Computed values

* orthorhombic KSnH (100) surface [Ama2], 9.3 Å film: r2SCAN meta-GGA CBM depth below vacuum 2.84 eV
* Mg2Rh2Zn [P4/mbm], (101) surface, 13.2 Å film: r2SCAN meta-GGA work function Φ 3.85 eV
* monoclinic Ag5InSn [C2/c], neutral Sn_In, 28-atom cell: HSE06 hybrid DFT density of states within about 0.4 eV of the Fermi energy 0.231 states/eV per atom
* tetragonal TaNb2O6 (101) surface [P4_2/mnm], 8.6 Å film: optB88-vdW work function Φ 4.40 eV